First-principles data

r2SCAN-D4//ωB97X-D3(BJ) predicts that the gas-phase dissociative ionization e⁻ + TiF4(NCMe) → TiF3(NCMe)⁺ + F + 2 e⁻ (NCMe: acetonitrile) (remark: not checked against measurements) has a thermochemical threshold Eth(0 K) of 12.21 eV.

PBE0-D3(BJ)//ωB97X-D3(BJ) predicts that the gas-phase dissociative electron attachment e⁻ + BMe(OMe)2 → BMe(OMe)⁻ + OCH3 (remark: not checked against measurements) has a thermochemical threshold Eth(0 K) of 5.46 eV.

ωB97M-V//ωB97X-D3(BJ) gives the gas-phase dissociative electron attachment e⁻ + RuF(CO) → Ru(CO)⁻ + F (remark: not checked against measurements) a thermochemical threshold Eth(0 K) of 3.41 eV.

PBE0-D3(BJ)//ωB97X-D3(BJ) predicts that electron-impact dissociative attachment of OBr2 gas forming BrO and Br⁻ (remark: not checked against measurements) has a thermochemical threshold Eth(0 K) of -2.06 eV.

r2SCAN-D4//ωB97X-D3(BJ) predicts that the gas-phase dissociative ionization e⁻ + SiH3I → SiH3⁺ + I + 2 e⁻ (remark: not checked against measurements) has a thermochemical threshold Eth(0 K) of 11.37 eV.

CCSD(T)//ωB97X-D3(BJ) predicts that the gas-phase dissociative ionization e⁻ + InEt2 → InEt⁺ + C2H5 + 2 e⁻ (remark: not checked against measurements) has a thermochemical threshold Eth(0 K) of 7.89 eV.

PBE0-D3(BJ)//ωB97X-D3(BJ) predicts that the gas-phase dissociative ionization e⁻ + Ru(CO)4(thf) → Ru(CO)3(thf) + CO⁺ + 2 e⁻ (thf: tetrahydrofuran) (remark: not checked against measurements) has a thermochemical threshold Eth(0 K) of 15.16 eV.

ωB97M-V//ωB97X-D3(BJ) predicts that the gas-phase dissociative ionization e⁻ + La(iPrCp)2 → La(iPrCp) + iPrCp⁺ (rearranged) + 2 e⁻ (remark: not checked against measurements; a ground state's spin is unsure; spin-contaminated) has a thermochemical threshold Eth(0 K) of 11.33 eV.

ωB97M-V//ωB97X-D3(BJ) gives the gas-phase dissociative ionization e⁻ + IrCp(CNMe) → Ir(CNMe)⁺ + Cp + 2 e⁻ (CNMe: methyl isocyanide) (remark: not checked against measurements; a ground state's spin is unsure) a thermochemical threshold Eth(0 K) of 10.31 eV.

PBE0-D3(BJ)//ωB97X-D3(BJ) gives GeI3⁺ formation from gas-phase GeBrI3 (e⁻ + GeBrI3 → GeI3⁺ + Br + 2e⁻) (remark: not checked against measurements) a thermochemical threshold Eth(0 K) of 10.52 eV.

r2SCAN-D4//ωB97X-D3(BJ) predicts that the gas-phase dissociative ionization e⁻ + In(NH2)3 → In(NH2)2⁺ + NH2 + 2 e⁻ (remark: not checked against measurements) has a thermochemical threshold Eth(0 K) of 9.53 eV.

B2GP-PLYP-D3(BJ)//ωB97X-D3(BJ) gives the gas-phase dissociative electron attachment e⁻ + CClBr2 → CBr2⁻ + Cl (remark: not checked against measurements) a thermochemical threshold Eth(0 K) of 1.02 eV.

PBE0-D3(BJ)//ωB97X-D3(BJ) predicts that the gas-phase dissociative ionization e⁻ + SnMe3(vinyl) → SnMe2(vinyl) + CH3⁺ + 2 e⁻ (remark: not checked against measurements) has a thermochemical threshold Eth(0 K) of 12.85 eV.

r2SCAN-D4//ωB97X-D3(BJ) predicts that the NbCl4⁺ + NCO + 2e⁻ channel in electron ionization of gas-phase NbCl4(NCO) (remark: not checked against measurements) has a thermochemical threshold Eth(0 K) of 10.90 eV.

r2SCAN-D4//ωB97X-D3(BJ) gives the gas-phase dissociative electron attachment e⁻ + GeF4(SMe2) → GeF3(SMe2) + F⁻ (remark: not checked against measurements) a thermochemical threshold Eth(0 K) of 1.66 eV.

PBE0-D3(BJ)//ωB97X-D3(BJ) gives the gas-phase dissociative ionization e⁻ + Ir(C5Me5)(C2H4) → Ir(C5Me5) + C2H4⁺ + 2 e⁻ (remark: not checked against measurements; a ground state's spin is unsure) a thermochemical threshold Eth(0 K) of 13.29 eV.